Simulation summary

formula	symmetry	functional	net magnetic moment μ [Bohr magnetons per atom]
RbOH	P4/nmm	r2SCAN meta-GGA	0.00
Rb2Ni3As4	Fmmm	r2SCAN+rVV10	0.00
RuVSe	F-43m	DFT (PBE)	0.32
Rh<sub>2</sub>NbIn	Fm-3m	DFT (PBE)	0.00
RbMgH3	Pm-3m	r2SCAN meta-GGA	0.00
BaPtTeO<sub>6</sub>	P312	DFT (PBE)	0.00
NaAlS<sub>2</sub>	P-3m1	r2SCAN+rVV10	0.00
delafossite AgFeO2	R-3m	HSE06 hybrid DFT	0.00
La4ReI5	C2/m	r2SCAN meta-GGA	0.00
LaBi<sub>2</sub>O<sub>4</sub>I	P4mm	r2SCAN+rVV10	0.00
LuZnFeO<sub>4</sub>	R3m	r2SCAN+U	0.00
K<sub>2</sub>LiVCl<sub>6</sub>	C2/m	r2SCAN+U+rVV10	0.00
MgS<sub>2</sub>O<sub>7</sub>	C2	DFT (PBE)	0.00
NaBiW<sub>2</sub>O<sub>8</sub>	I-4	HSE06 hybrid DFT	0.00
BeSiN<sub>2</sub>	Pm	HSE06 hybrid DFT	0.00
K3SbS2F4	P-1	r2SCAN meta-GGA	0.00
LuZnSi	I-4m2	r2SCAN meta-GGA	0.00
NiFeO(SO<sub>4</sub>)	C2/c	r2SCAN+U	0.00
Th2SiTe2	P-3m1	r2SCAN+rVV10	0.00
Ti<sub>3</sub>GaB<sub>2</sub>	Pmmm	DFT (PBE)	0.00
Al3B2P4O16(PO4)	I-4	r2SCAN meta-GGA	0.00
Ba<sub>3</sub>ZnTiN<sub>4</sub>	P4/nmm	r2SCAN meta-GGA	0.00
Re<sub>2</sub>FeCoB<sub>2</sub>	Pmc2<sub>1</sub>	r2SCAN meta-GGA	0.00
SrThAs<sub>2</sub>	I4<sub>1</sub>/amd	r2SCAN meta-GGA	0.00
PbLuAgS<sub>3</sub>	Cmc2<sub>1</sub>	rev-vdW-DF2	0.00
FeSnF<sub>5</sub>	P2<sub>1</sub>	DFT (PBE)	0.00
U<sub>2</sub>Ni<sub>2</sub>Sn	P4/mbm	r2SCAN meta-GGA	0.00
Ir2CuSn	Fm-3m	DFT (PBE)	0.00
Y<sub>2</sub>Ir<sub>5</sub>B<sub>4</sub>	P4/mmm	r2SCAN meta-GGA	0.00
Na2CdGeSe4	I-4	r2SCAN+rVV10	0.00
Cs<sub>2</sub>Xe<sub>6</sub>S	Fm-3m	r2SCAN meta-GGA	0.00
monoclinic Gd2O3	C2/m	HSE06 hybrid DFT	0.00